Simulation summary

| formula | space group | system | theory | result |
|---|---|---|---|---|
| ordered InP0.5Sb0.5 | C2/m | - | SOGGA11 | DOS within ~0.2 eV of EF 0.453 states/eV per atom; mean Fermi speed 7.990 10⁵ m/s |
| Ag4Al | C2/m | - | r2SCAN meta-GGA | DOS within ~0.2 eV of EF 0.272 states/eV per atom; free-carrier plasma energy averaged over all directions 8.339 eV; (ρλ)_avg over directions 9.403 10⁻¹⁶ Ω m² |
| BaIn2 | Imma | - | r2SCAN+SOC | DOS within ~0.2 eV of EF 0.192 states/eV per atom |
| Y3AsTe2 | P-3m1 | +0.75% biaxial strain in the (0001) plane | DFT-LDA | DOS within ~0.2 eV of EF 0.429 states/eV per atom; strain energy Es 0.956 meV/atom; mean in-plane stress σ∥ (positive = tensile) 0.729 GPa |
| Pt5GaP | P4/mmm | on the lattice of Pt5SnP | vdW-DF3-opt1 | DOS within ~0.2 eV of EF 0.195 states/eV per atom |
| BaHg | Pm-3m | - | r2SCAN meta-GGA | DOS within ~0.2 eV of EF 0.706 states/eV per atom; mean Fermi speed 6.716 10⁵ m/s |
| CdZrCu4 | F-43m | - | r2SCAN meta-GGA | DOS within ~0.2 eV of EF 0.203 states/eV per atom |
| ordered Ti2P0.5As0.5Bi | P2/m | - | r2SCAN meta-GGA | DOS within ~0.2 eV of EF 0.608 states/eV per atom |
| CoNiW2Sb4 | P-3m1 | - | r2SCAN+rVV10 | DOS within ~0.2 eV of EF 0.433 states/eV per atom |
| BaAg2Si2 | I4/mmm | - | HSE06 hybrid DFT | DOS within ~0.2 eV of EF 0.317 states/eV per atom |
| Zr4N | Cmmm | - | HISS | DOS within ~0.2 eV of EF 0.277 states/eV per atom |
| InAl3P3Bi | P3m1 | - | DFT (PBEsol) | DOS within ~0.2 eV of EF 0.115 states/eV per atom |
| Ca2Rh3Ni | R-3m | uniaxial [1-100] strain of -1% | r2SCAN meta-GGA | DOS within ~0.2 eV of EF 0.818 states/eV per atom; strain energy Es 0.813 meV/atom; uniaxial tensile stress (negative in compression) -1.516 GPa |
| Sn2Ge5C | Cmm2 | (100) in-plane biaxial strain of -0.8% | AM05+SOC | DOS within ~0.2 eV of EF 0.120 states/eV per atom |
| SnCd4Se2Te3 | R3m | - | DFT-LDA | DOS within ~0.2 eV of EF 0.139 states/eV per atom |
| Nb3CrC4 | Pm-3m | (001) in-plane biaxial strain of -2% | MS1 | DOS within ~0.2 eV of EF 0.286 states/eV per atom; spin polarisation of the electronic states near the Fermi level -3.66 %; highest spin moment of any atom 2.288 μ_B; strain energy Es 21.49 meV/atom; mean in-plane stress σ∥ (positive = tensile) -16.70 GPa |
| Ir3Ga2B | Pmm2 | - | r2SCAN-L | DOS within ~0.2 eV of EF 0.268 states/eV per atom |
| HfAgGa2 | P4/mmm | - | vdW-DF3-opt1 | DOS within ~0.2 eV of EF 0.327 states/eV per atom |
| In5N2PAs2 | R3m | - | r2SCAN+SOC | DOS within ~0.2 eV of EF 0.076 states/eV per atom |
| IrO3 (iridium trioxide) | P6_322 | - | SCAN | DOS within ~0.2 eV of EF 0.619 states/eV per atom |
| TiMoGe | Pmmn | - | DFT-LDA | DOS within ~0.2 eV of EF 0.635 states/eV per atom |
| Zr2Ni2GeSi | P4mm | on the lattice of Nb2Ni2GeSi | r2SCAN+rVV10 | DOS within ~0.2 eV of EF 0.558 states/eV per atom |
| Ca3Ag2Si | P4/mmm | using the Ca3Ag2Ga cell parameters | HSE06 hybrid DFT | DOS within ~0.2 eV of EF 0.416 states/eV per atom |
| W5Mo4 | I4/mmm | (100) in-plane biaxial strain of -3% | HSE06 hybrid DFT | DOS within ~0.2 eV of EF 0.390 states/eV per atom; strain energy Es 59.11 meV/atom; mean in-plane stress σ∥ (positive = tensile) -20.57 GPa |
| hexagonal vanadium disilicide | - | (11-20) in-plane biaxial strain of +1% | WC | DOS within ~0.2 eV of EF 0.597 states/eV per atom |
| ZrCuZn2 | F-43m | using the ZrAuZn2 cell parameters | r2SCAN meta-GGA | DOS within ~0.2 eV of EF 0.364 states/eV per atom; mean Fermi speed 6.520 10⁵ m/s; free-carrier plasma energy averaged over all directions 5.054 eV; (ρλ)_avg over directions 13.10 10⁻¹⁶ Ω m² |
| Nb2B3 | Imm2 | using the W2B3 cell parameters | HSE06 hybrid DFT | DOS within ~0.2 eV of EF 0.353 states/eV per atom |
| C49 hafnium disilicide | Cmcm | (010) in-plane biaxial strain of +1.5% | DFT (PBEsol) | DOS within ~0.2 eV of EF 0.252 states/eV per atom; strain energy Es 6.627 meV/atom; mean in-plane stress σ∥ (positive = tensile) 4.341 GPa |
| Pt3S2 | R32 | - | r2SCAN-L | DOS within ~0.2 eV of EF 0.386 states/eV per atom |
| In5Al | C2/m | - | BEEF-vdW | DOS within ~0.2 eV of EF 0.420 states/eV per atom |
| Pt3GeSi2 | C222 | on the lattice of Pt3PdSi2 | LDA (VWN) | DOS within ~0.2 eV of EF 0.341 states/eV per atom |
| TlAlO2 | P6_3/mmc | - | MS0 | DOS within ~0.2 eV of EF 0.089 states/eV per atom |